Computed values

Crystal & Symmetry & Case & Functional & Result \\
\hline
Ta3C2 & R-3m & - & r²SCAN+D3(BJ)-ATM & density of states within about 0.4 eV of the Fermi level 0.311 states/eV per atom \\
ScTaO4 & Pmn21 & (100) surface, 3.9 Å film & hybrid DFT (HSE06) & ionization energy 8.69 eV \\